Computed values

Crystal	Symmetry	System	Method	Result
Co₆N	P3̄1m	ferromagnetic (0001) sheets with alternating magnetization	PBEsol+SOC	density of electronic states g(E) within roughly 0.2 eV on either side of the Fermi level 2.132 states/eV per atom; max. atomic spin moment m_s 0.689 Bohr magnetons; magnitude of the largest atomic orbital magnetic moment 0.033 Bohr magnetons; E − E(FM start) 117.4 meV per Co atom
Ni₃Cu₅	Cmmm	-	MS-B86bl	density of electronic states g(E) within roughly 0.2 eV on either side of the Fermi level 0.891 states/eV per atom
AlCr₄Mo	F4̄3m	-	revTPSS	density of electronic states g(E) within roughly 0.2 eV on either side of the Fermi level 0.587 states/eV per atom
L21 Ni₂MnSb	-	under uniaxial strain of +2% in the [001] direction	GGA-PBEsol	density of electronic states g(E) within roughly 0.2 eV on either side of the Fermi level 0.547 states/eV per atom; mean carrier speed at the Fermi energy 4.532 10⁵ m/s; spin polarization P close to the Fermi level -9.87 %; max. atomic spin moment m_s 3.485 Bohr magnetons; E_strained − E_unstrained -0.279 meV per atom; σ_uniaxial (tensile > 0) -0.073 GPa
NbZr₂Si₂	P4/mbm	under uniaxial strain of -3.6% in the [110] direction	rev-vdW-DF2	density of electronic states g(E) within roughly 0.2 eV on either side of the Fermi level 0.426 states/eV per atom
Al₄Co₂TaTi	Pmm2	(010) in-plane biaxial strain of +1.5%, no out-of-plane cell relaxation	vdW-DF-C09	density of electronic states g(E) within roughly 0.2 eV on either side of the Fermi level 0.444 states/eV per atom
Pd₃Si₄	C2/m	(001) biaxial strain, ε = -1%	r²SCAN	density of electronic states g(E) within roughly 0.2 eV on either side of the Fermi level 0.312 states/eV per atom; average of the two in-plane principal stresses (tension taken as positive) -1.558 GPa
IrSc₂Mg	P4/mmm	(110) biaxial strain, ε = +1%	vdW-DF-C09	density of electronic states g(E) within roughly 0.2 eV on either side of the Fermi level 0.609 states/eV per atom; mean carrier speed at the Fermi energy 3.974 10⁵ m/s; E_strained − E_unstrained 1.415 meV per atom; average of the two in-plane principal stresses (tension taken as positive) 1.048 GPa
AlNiRhMn	Pmmm	-	r²SCAN	density of electronic states g(E) within roughly 0.2 eV on either side of the Fermi level 0.321 states/eV per atom; mean carrier speed at the Fermi energy 5.023 10⁵ m/s; spin polarization P close to the Fermi level 38.32 %; max. atomic spin moment m_s 3.849 Bohr magnetons; M_orb for the most magnetic atomic species 0.009 Bohr magnetons
Hf2Cu2SnSiAs2	P-4m2	-	r2SCAN+SOC	density of electronic states g(E) within roughly 0.2 eV on either side of the Fermi level 0.143 states/eV per atom
Al₄RuNi₂	R3m	-	HSE	density of electronic states g(E) within roughly 0.2 eV on either side of the Fermi level 0.399 states/eV per atom
Ag₃IrSr₄	R3̄m	-	r²SCAN	density of electronic states g(E) within roughly 0.2 eV on either side of the Fermi level 0.519 states/eV per atom; Voigt–Reuss–Hill shear modulus 16.84 GPa; isotropic Young's modulus in the Voigt–Reuss–Hill (VRH) scheme 44.07 GPa; elastic constant C11 59.59 GPa; elastic constant C12 30.33 GPa; elastic constant C13 23.93 GPa
ordered IrGa₀.₂Al₀.₈	P4/mmm	[110], [001] shear strain component = +1.5%	vdW-DF3-opt2	density of electronic states g(E) within roughly 0.2 eV on either side of the Fermi level 0.306 states/eV per atom
Cr₂Ti	Fd3̄m	under 12 GPa	r2SCAN-L	density of electronic states g(E) within roughly 0.2 eV on either side of the Fermi level 0.528 states/eV per atom
P₃Se₄	R3̄m	-	LDA	density of electronic states g(E) within roughly 0.2 eV on either side of the Fermi level 0.427 states/eV per atom
ordered Sn₀.₅Ge₀.₂₅Si₀.₂₅	R3̄m	-	r²SCAN	density of electronic states g(E) within roughly 0.2 eV on either side of the Fermi level 0.119 states/eV per atom